First-principles data

α-cristobalite SiO2(101) with 4.9 single silanols per nm², band of the skeletal bend at CH bonded to two C and Hf (the lower in wavenumber of 2 such; 2 modes per cell) at the reacting site before the step O-Hf(C5H5)(NMe2)(OH)* + H2O → O-Hf(C5H5)(OH)2* + HNMe2 (earlier: HfCp(NMe2)3 binds at O-H and loses NMe2 as HNMe2, then H2O replaces the grafted group's NMe2 with OH, releasing HNMe2), 1.6 nm² cell; r²SCAN+rVV10 (remark: such values missed their lab check in r2SCAN+rVV10); harmonic band position averaged over modes with intensities as weights: 629 cm-1; harmonic frequency with H replaced by D: 552 cm-1